Computed values

## CaIr4Zn8 (I4/mmm), neutral Zn vacancy (next to 4 Ir and 6 Zn), 26-atom cell, from the pure elements
DFT-PBEsol results
ΔE<sub>f</sub>: 1.97 eV

## Rh<sub>4</sub>Pt<sub>5</sub>Zn (P4/mmm, no. 123), (101) facet, 5.4 Å film
DFT-PBEsol results
mean distance to the closest neighbouring atom: 2.545 angstrom
separation of the film's two opposite outermost atomic planes: 4.920 angstrom
minimum interatomic distance: 2.431 angstrom

## Nb<sub>5</sub>Se<sub>4</sub> (I4/m, no. 87), vanadium-for-Nb substitution (7-fold site), 1 in 15
DFT-HSE06 results
substitution energy E<sub>sub</sub>: 0.36 eV

## MgCu<sub>2</sub>SiS<sub>2</sub>Se<sub>2</sub> (Fmm2, no. 42), (110) facet, 5.5 Å film
DFT-HSE06 results
surface formation energy: 0.45 J/m2

## Mg<sub>2</sub>ScCu (I4/mmm, no. 139)
DFT-PBEsol results
cell volume per atom: 19.2 A^3/atom

## Cs<sub>2</sub>SrCdCl<sub>6</sub> (Fm-3m, no. 225), neutral point defect V<sub>Cl</sub>, 30-atom cell
DFT-r2SCAN results
total spin moment per cell: 1 μ_B
max. atomic spin moment m<sub>s</sub>: 0.267 μ_B

## Mg2STe (R3m), (11-20) surface, 8.5 Å film
WC results
computed minimum direct energy gap: 2.368 eV

## delta-PtBi<sub>2</sub>
DFT-PBEsol results
formation energy per atom: -0.24 eV per atom

## HfCrRuAl (F-43m, no. 216), point defect Ti<sub>Cr</sub>, 1 in 8
DFT-HSE06 results
remark: doubtful: it includes the strain energy of another functional's geometry
substitution energy E<sub>sub</sub>: 0.67 eV

## GaGeSe (R-3m, no. 166), isolated sheet, 1 layer
rVV10 results
valence band maximum below the vacuum level: 5.19 eV

## TaAgS2 (P63/mmc), (10-10) surface, 8.5 Å film
HISS+SOC results
remark: doubtful
workfunction: 4.37 eV

## SrCaMnO<sub>4</sub> (I4mm, no. 107), neutral point defect Ca<sub>Mn</sub>, 28-atom cell
TM results
total spin moment per cell: 1 μ_B
max. atomic spin moment m<sub>s</sub>: 2.548 μ_B

## L10 VRh, point defect Co<sub>V</sub>, 1 in 16
DFT-r2SCAN results
degree of spin polarisation around E<sub>F</sub>: 2.69 %
max. atomic spin moment m<sub>s</sub>: 1.675 μ_B

## MnRh<sub>5</sub>In<sub>4</sub> (P4/mmm, no. 123), (101) facet, 9.3 Å film
DFT-HSE06 results
magnetic moment per atom: 0.48 Bohr magnetons per atom

## TaW<sub>5</sub> (C2/m, no. 12), (100) facet, 14.3 Å film
DFT-HSE06 results
remark: doubtful: it includes the strain energy of another functional's geometry
surface formation energy: 4.53 J/m2

## ScPt<sub>3</sub>Al<sub>2</sub> (P6<sub>3</sub>/mmc, no. 194)
DFT-PBEsol results
remark: without LO-TO splitting
highest Γ-point phonon frequency: 334 cm-1

## ordered In<sub>0.5</sub>Ga<sub>0.5</sub>Sb (Pmc2<sub>1</sub>, no. 26)
DFT (LDA) results
remark: doubtful: it includes the strain energy of another functional's geometry
formation energy per atom: -0.08 eV per atom

## NbMo4Pt2Cu (P-4m2)
DFT-HSE06 results
density of states within about 0.4 eV of the Fermi energy: 0.556 states/eV per atom

## KNaPH (P3m1, no. 156)
DFT-HSE06 results
computed band gap: 1.82 eV

## Ag<sub>3</sub>TaSSe<sub>3</sub> (R3m, no. 160), neutral point defect Ag<sub>i</sub>, 32-atom cell
GAM results
computed maximum gap around the Fermi energy: 1.355 eV
computed E<sub>LUMO</sub> − E<sub>HOMO</sub>: 0.000 eV

## Ba<sub>3</sub>Ti<sub>2</sub>O<sub>6</sub> (I4/mmm, no. 139), (101) facet, 3.9 Å film
DFT-HSE06 results
remark: doubtful: it includes the strain energy of another functional's geometry
surface formation energy: 0.80 J/m2

## Si<sub>2</sub>CN<sub>4</sub> (Aea2, no. 41), point defect Ir<sub>Si</sub>, 1 in 8
DFT-PBEsol results
remark: doubtful: it relaxed to a cell whose proportions differ from the given one's by over 8%
total spin moment per cell: 1 μ_B
max. atomic spin moment m<sub>s</sub>: 0.352 μ_B

## ordered Cd<sub>0.5</sub>Zn<sub>0.5</sub>S<sub>0.625</sub>Te<sub>0.375</sub> (P3m1, no. 156), neutral point defect V<sub>Te</sub> (next to 1 Cd and 3 Zn), 48-atom cell
DFT-HSE06 results
mean radial displacement of the defect's first coordination shell (positive outward): -0.406 angstrom
maximum host-atom displacement: 0.816 angstrom

## ordered HfS<sub>1.5</sub>Se<sub>0.5</sub> (Pm, no. 6), isolated sheet, 3 layers
r2SCAN+D3(BJ) results
valence band maximum below the vacuum level: 6.35 eV